Simulation summary

crystal  space group  case  theory  remark  result
RbSmSe2  R-3m, No. 166  -  HSE  4f levels left out  calculated minimum direct energy gap 3.32 eV
Li2Au3Tl2  P6/mmm, No. 191  -  r²SCAN  -  volume 21.3 A^3/atom
Bi3Te3BrCl2  P63cm, No. 185  -  HSE  -  calculated minimum direct energy gap 1.79 eV
sodium peroxide (Na2O2)  P-62m, No. 189  element: Na, temperature: 600, vacancies: 2  PET-MAD, by classical dynamics  -  Ea for Na diffusion (2% Na-site vacancies, uMLIP-MD) 0.73 eV